First-principles data

r2SCAN gives CuSrLiO2 [P2/c] an electron effective mass of 0.66 m_e.